First-principles data

| Crystal | Space group | Case | Functional | Remark | Result |
|---|---|---|---|---|---|
| vacuum-separated Hf0.5Zr0.5O2 (011) slab containing 7 cation layers and constructed from the monoclinic structure (space group P21/c) | - | Hf and Zr in alternate planes, bare | HSE06 on r²SCAN+rVV10 geometries | not checked against measurements; the k-mesh can miss a band edge | electron affinity (from the bulk band edge, face with the higher vacuum level) 2.05 eV; electron affinity (from the bulk band edge, face with the lower vacuum level) 1.62 eV |
| δ-Ni2Al3 | - | averaged over orientations, single crystal with fully diffuse surfaces | RPBE + a Boltzmann size-effect model | not checked against measurements; its bulk resistivity comes from a calculation that missed its lab check | square-wire resistivity at 295 K (5 nm wide) 35.4 μΩ cm; square-wire resistivity at 295 K (10 nm wide) 20.8 μΩ cm; square-wire resistivity at 295 K (20 nm wide) 13.3 μΩ cm; square-wire resistivity at 295 K (50 nm wide) 8.71 μΩ cm |
| cubic Cu | Fm-3m | free-standing (110) slab, 0.51 nm thick,, 4 atomic layers, 300 K, current along [1-10] | PBEsol on rescaled r²SCAN geometries | not checked against measurements | ballistic conductance per width 8.99 G₀/nm; ballistic conductance per cross-sectional area 1.38 ×10¹⁵ S/m²; ratio to the bulk's ballistic conductance per area 1.17; ratio to the bulk's conductivity (at the same constant relaxation time) 1.14 |
| the reaction Cu(dmap)* → Cu(CH3N(CH3)CH2CH(CH2)O)* + H* on Al-terminated θ-CuAl2(001) | - | dmap: 1-dimethylamino-2-propoxide | harmonic transition-state theory on RPBE//rev-vdW-DF2 | - | log10 of the forward rate constant in s⁻¹ (200 °C) -3.3; log10 of the forward rate constant in s⁻¹ (300 °C) -0.4; log10 of the forward rate constant in s⁻¹ (400 °C) 1.6; log10 of the backward rate constant in s⁻¹ (300 °C, per site at unit coverages) 1.3 |
| an isolated pair of neutral Sc and Ru atoms | - | lowest electronic state found, relative to the separate atoms | scalar-relativistic Hartree-Fock | not checked against measurements | interaction energy (1.2 Å apart) 40.38 eV; interaction energy (1.3 Å apart) 24.51 eV; interaction energy (1.4 Å apart) 14.83 eV; interaction energy (1.5 Å apart) 9.097 eV; interaction energy (1.6 Å apart) 5.861 eV; interaction energy (1.8 Å apart) 2.805 eV |
| organosilicate glass (SiCOH) with two methyl groups to three Si (modelled as Si27C18O45H54) | - | reaction Si-O + H2 → Si-H + H-O of one molecule with one Si-O bond, at one 1.61 Å bond picked as typical, with the attacked Si bonded to 4 O, and the leaving O to 2 Si at an angle of 145° to the bond | PBE0-D3(BJ) on r²SCAN+rVV10 geometries | the glass is a bond-switching model | calculated gap of the cell at Γ (before the molecule comes) 7.88 eV; calculated gap of the cell at Γ (with the molecule beside it, before it reacts) 7.97 eV; calculated gap of the cell at Γ (at the transition state) 7.30 eV; calculated gap of the cell at Γ (in the product) 7.91 eV |
| bare Ru(0001) surface | - | reaction Ru(acac)2(CO)2 → Ru(acac)2(CO)* + CO* (Ru(acac)2(CO)2 = bis(acetylacetonato)dicarbonylruthenium) at a full inhibitor layer of aniline (bound by aniline → C6H6N* + ½ H2; 1.9 per nm²), less one molecule per cell,, 1.57 nm² cell | r²SCAN+rVV10 | - | reacting Ru-C distance at the transition state (shorter of two) 1.90 Å; reacting Ru-C distance at the transition state (longer of two) 2.47 Å |
| Zr | P63/mmc | coherent twin boundary on (10-11) | RPBE on r²SCAN geometries | not checked against measurements | fault energy 111 mJ/m² |
| Zn,Mo-codoped polar orthorhombic ZrO2 (Pca2₁) with 3.12% Zn and 3.12% Mo on the cation sites | - | stress-free, one quasi-random Zr30ZnMoO64 cell | DFT-HSE06 | - | mean static permittivity (at fixed strain) 27.1; static permittivity along the long axis a (at fixed strain) 21.7; static permittivity along b (at fixed strain) 29.0; static permittivity along the polar axis c (at fixed strain) 30.5 |
| aqueous-phase [Zr(H3SiO4)(OH)4(H2O)]− | - | distorted octahedral, singlet, ligand bound by 1 O, protonated at O ×3; ligand, in any protonation state: silicate | B3LYP-D4/C-PCM with no outer waters | - | bond length from Zr to the ligand's O 2.100 Å; shortest bond length from Zr to hydroxide 2.027 Å; longest bond length from Zr to hydroxide 2.126 Å; bond length from Zr to water 2.460 Å |
| monoclinic HfO2 | P21/c | La on Hf's site, charge -1, no free-carrier scattering, 1e20 defects/cm³, averaged over directions | r²SCAN + T-matrix and Boltzmann transport | this method missed its lab check on dopants that give free carriers; the defect's scattering is probably a little low; the host's anharmonic force constants fit less well than usual | lattice thermal conductivity at 300 K (free paths limited by boundaries to 20 nm) 4.76 W/(m K); lattice thermal conductivity at 300 K (free paths limited by boundaries to 100 nm) 7.08 W/(m K); lattice thermal conductivity at 300 K (free paths limited by boundaries to 1000 nm) 9.67 W/(m K) |
| gaseous CdI | - | name: cadmium monoiodide | binary-encounter-Bethe (BEB) theory on Hartree-Fock orbitals with an ωB97M-V threshold | not checked against measurements | total electron-impact ionization cross section at 70 eV 9.86 Å²; total electron-impact ionization cross section at 100 eV 9.16 Å²; total electron-impact ionization cross section at 200 eV 6.99 Å²; total electron-impact ionization cross section at 500 eV 4.08 Å²; total electron-impact ionization cross section at 1000 eV 2.49 Å² |
| Si-I | - | substitutional W (WSi), neutral, 2 unpaired electrons | HSE06 (partly with r²SCAN force constants) + T-matrix and Boltzmann transport | the same calculation in r2SCAN missed its lab check; leaves out scattering by the defect's spin or reorientation; from a small supercell, whose images affect the defect strongly | threshold defect concentration (lowering the lattice thermal conductivity at 300 K by 10%) 1.5e+18 cm⁻³; threshold defect concentration (lowering the lattice thermal conductivity at 300 K by 50%) 3.6e+19 cm⁻³ |
| β-Si3N4(0001) covered with NH2 (6.0 nm⁻²) and NH (6.0 nm⁻²) | - | band of the rock of NH2 bonded to Si (the highest in wavenumber of 3 such; one mode per cell) at the reacting site after the step N-H* + Hf(NMe2)4 → N-Hf(NMe2)3* + HNMe2, 1.5 nm² cell | rev-vdW-DF2 | not checked against measurements; the product may have lower forms | infrared intensity (per cell, field normal to the surface) 6.5 km/mol |
| bimolecular gas-phase exchange SiHCl3 + TiCl4 → SiCl4 + TiHCl3 | - | - | PW6B95-D3(BJ)//ωB97X-D3(BJ) | not checked against measurements | activation enthalpy at 298 K (from separated reactants, singlet path) 115.6 kJ/mol |
| bare TiN(100) versus amorphous Al2O3 with 7.2 OH per nm² | - | initial uptake of bis(ethylbenzene)molybdenum after the inhibitor aniline (100 Pa; a layer with a one-molecule gap in each cell wherever it stays), precursor at 10 Pa | transition-state theory on optB88-vdW//r²SCAN+rVV10 (no better than guessing on published processes) | r2SCAN+rVV10 missed its lab check on sticking probabilities; first steps on ideal surfaces, not a film's selectivity; one patch of a glass that a learned potential made; the limits are for a further step that takes 1 s or no time; the slab has a lower form; this approach missed its lab check on selectivity; uptake on TiN(100) is rough | lower limit of log10 of the uptake rate on TiN(100) over that on Al2O3 (150 °C) -12.9; upper limit of log10 of the uptake rate on TiN(100) over that on Al2O3 (150 °C) -5.9 |